Q: What does DFT (r2SCAN) give for TaRu$_{4}$Al$_{3}$ in Pmmm, #47?
A: The formation energy from the elements is -0.74 eV per atom.

Q: What does DFT-LDA give for Cd$_{2}$MgSTe$_{2}$ in I$\bar{4}$m2, #119?
A: The formation energy from the elements is -0.58 eV per atom.

Task: estimate the vdW-DF-cx result for Mg3ZnSeTe3 in Cm (remark: doubtful: it includes the strain energy of another functional's geometry).
Answer: formation energy from the elements -0.80 eV per atom

Q: What does DFT (PBEsol) give for Rb$_{2}$BaSn$_{2}$Te$_{4}$ in C2/m, #12?
A: The formation energy from the elements is -0.87 eV per atom.

Task: estimate the DFT-LDA result for Ba4MgTe5 in R-3m.
Answer: formation energy from the elements -1.66 eV per atom

Task: estimate the hybrid DFT (HSE06) result for Sr$_{2}$YScAg$_{4}$Zn$_{2}$ in C222, #21.
Answer: formation energy from the elements -0.17 eV per atom

Q: What does hybrid DFT (HSE06) give for LaYS$_{2}$ in R$\bar{3}$m, #166?
A: The formation energy from the elements is -2.29 eV per atom.

Task: estimate the PET-OMat-S (machine-learned potential) result for Pt$_{2}$CuAl in I4/mmm, #139.
Answer: formation energy from the elements -0.71 eV per atom

Q: What does DFT (r2SCAN) give for AcAgOSe in P4/nmm, #129?
A: The formation energy from the elements is -2.22 eV per atom.

Q: What does r2SCAN+D3(BJ) give for TaWCSe2 in P3m1?
A: The formation energy from the elements is -0.57 eV per atom.

Task: estimate the optB86b-vdW result for Sc$_{2}$ZrGa in P4/mmm, #123.
Answer: formation energy from the elements -0.34 eV per atom

Task: estimate the hybrid DFT (HSE06) result for ordered GaAs$_{0.8}$Sb$_{0.2}$ in R3m, #160.
Answer: formation energy from the elements -0.40 eV per atom

Q: What does DFT (PBEsol) give for La$_{2}$C in P4/mmm, #123?
A: The formation energy from the elements is 0.08 eV per atom.

Task: estimate the hybrid DFT (HSE06) result for Ti$_{2}$Se in P6$_{3}$/mmc, #194.
Answer: formation energy from the elements -0.83 eV per atom

Q: What does PBEsol+D3(BJ) give for InAl4N2Sb3 in R3m (remark: doubtful: it includes the strain energy of another functional's geometry)?
A: The formation energy from the elements is 0.02 eV per atom.

Q: What does hybrid DFT (HSE06) give for AuAlS$_{2}$ in P2/c, #13?
A: The formation energy from the elements is -0.79 eV per atom.

Task: estimate the RPA@r2SCAN result for HfVW in P3m1.
Answer: formation energy from the elements 0.12 eV per atom

Q: What does hybrid DFT (HSE06) give for antiperovskite Ti$_{3}$InN (remark: doubtful: it includes the strain energy of another functional's geometry)?
A: The formation energy from the elements is -0.90 eV per atom.

Task: estimate the SevenNet-l3i5 (machine-learned potential) result for Sc$_{2}$MgSe$_{4}$ in R3m, #160.
Answer: formation energy from the elements -1.43 eV per atom

Task: estimate the hybrid DFT (HSE06) result for HfRuNiAl in F$\bar{4}$3m, #216.
Answer: formation energy from the elements -0.74 eV per atom

Task: estimate the hybrid DFT (HSE06) result for CuInAl$_{3}$GaO$_{8}$ in R3m, #160.
Answer: formation energy from the elements -2.32 eV per atom

Task: estimate the hybrid DFT (HSE06) result for Na$_{2}$YAgBr$_{6}$ in R3, #146.
Answer: formation energy from the elements -1.68 eV per atom

Task: estimate the RPA@r2SCAN result for β1-trinickel silicide.
Answer: formation energy from the elements -0.38 eV per atom
Experimentally, it has a formation enthalpy of -149.1 kJ/mol (298 K).

Task: estimate the r2SCAN+rVV10 result for MoGeO2 in C2/m.
Answer: formation energy from the elements -1.34 eV per atom